Calculated properties

crystal & space group & method & result \\
\hline
orthorhombic TaNbIrPt & Pmmm & r²SCAN & platinum 5d occupation number per atom 8.8; Pt 5d-band center vs. E$_{F}$ (occupied states) -4.30 eV \\
Pd5Cu4Au4 & I4/m & r²SCAN & palladium 4d occupation number per atom 9.4; Pd 4d-band center vs. E$_{F}$ (occupied states) -2.36 eV; copper 3d occupation number per atom 9.8; Cu 3d-band center vs. E$_{F}$ (occupied states) -2.12 eV; gold 5d occupation number per atom 9.7; Au 5d-band center vs. E$_{F}$ (occupied states) -4.31 eV \\